DFT results

formula	space group	system	functional	remark	result
Hf2CAs	P63/mmc	-	DFT-r2SCAN	-	calculated band gap 0.00 eV
Y2Sn3Si2	No. 12	-	DFT-PBEsol	-	formation energy -0.49 eV per atom
InAl3Sb3As	No. 156	-	DFT-PBEsol	-	volume 28.9 Å³ per atom
CrRh4	No. 87	-	BLYP	-	net magnetic moment 0.33 μB per atom
Hg2TlAlCl4	No. 8	-	AM05	doubtful: it relaxed to a cell whose proportions differ from the given one's by over 8%	formation energy -1.09 eV per atom
MnCr2O8	No. 147	120-degree spiral spin configuration	rev-vdW-DF2	-	mean distance to the nearest neighbour 1.667 Å
Zr3Bi2Sb	No. 63	-1.5% uniaxial deformation along [010]	DFT-r2SCAN	-	lattice constant a 3.873 Å; lattice constant b 10.56 Å; lattice constant c 14.44 Å; density 9.152 g/cm³; mean distance to the nearest neighbour 2.929 Å; shortest distance from Bi to its first shell of neighbours 2.899 Å
Co4Ag3	No. 166	-0.75% uniaxial deformation along [11-20]	DFT-PBEsol	-	net magnetic moment 0.96 μB per atom